Computed values

We ran r2SCAN+rVV10 and r2SCAN on beta-selenious anhydride and found that its strongest infrared line wavenumber is 506 cm-1, its IR intensity of the most intense mode is 587 km/mol, its infrared intensity sum is 2181 km/mol and its highest polar LO phonon frequency is 956 cm-1.
We ran DFT-r2SCAN on MgCd₄O₅ (I4/mmm) and found that its strongest infrared line wavenumber is 311 cm-1, its IR intensity of the most intense mode is 2248 km/mol, its infrared intensity sum is 6321 km/mol and its highest polar LO phonon frequency is 613 cm-1.
When Mg₂In₂Te₅ (P3̄m1) is calculated with r2SCAN+rVV10 and r2SCAN, the strongest infrared line wavenumber is 189 cm-1, the IR intensity of the most intense mode is 1249 km/mol, the infrared intensity sum is 2332 km/mol and the highest polar LO phonon frequency is 235 cm-1.
When Fe2SeS (P4mm) is calculated with r2SCAN+rVV10 and HSE06, the strongest infrared line wavenumber is 247 cm-1, the IR intensity of the most intense mode is 70.4 km/mol, the infrared intensity sum is 160 km/mol and the highest polar LO phonon frequency is 337 cm-1.
We ran DFT-r2SCAN on Ba5(PO4)3Cl (P63/m) and found that its strongest infrared line wavenumber is 996 cm-1, its IR intensity of the most intense mode is 4928 km/mol, its infrared intensity sum is 12397 km/mol and its highest polar LO phonon frequency is 1078 cm-1.
We ran r2SCAN+rVV10 and r2SCAN on alpha-divanadium pentoxide and found that its strongest infrared line wavenumber is 499 cm-1, its IR intensity of the most intense mode is 4129 km/mol, its infrared intensity sum is 12109 km/mol and its highest polar LO phonon frequency is 1104 cm-1.
We ran DFT-r2SCAN on SrAl₂(PO₄)₂F₂ (P2₁2₁2₁) and found that its strongest infrared line wavenumber is 1024 cm-1, its IR intensity of the most intense mode is 1362 km/mol, its infrared intensity sum is 9910 km/mol and its highest polar LO phonon frequency is 1186 cm-1.
We ran r2SCAN and HSE06 on Eu(SO₄)(OH) (P2₁/c) and found that its strongest infrared line wavenumber is 1139 cm-1, its IR intensity of the most intense mode is 1090 km/mol, its infrared intensity sum is 6435 km/mol and its highest polar LO phonon frequency is 3679 cm-1.